Calculated properties

When tungsten aluminum indium oxide (W₂AlInO₈) (space group #15) is calculated with DFT (r2SCAN), the crystallographic density D_x is 7.939 g/cm3, the average nearest-neighbor distance ⟨d_NN⟩ is 1.949 Å, the a-axis length is 13.14 Å, the b-axis length is 6.158 Å, the lattice parameter c is 9.293 Å and the β (conventional cell) is 134.8 °.
When Hf2TiGe2 (space group P4/mbm) is calculated with DFT (r2SCAN), the crystallographic density D_x is 10.21 g/cm3, the average nearest-neighbor distance ⟨d_NN⟩ is 2.648 Å, the a-axis length is 6.911 Å, the lattice parameter c is 3.748 Å and the average distance from Ge to its 9 nearest neighbors is 2.740 Å.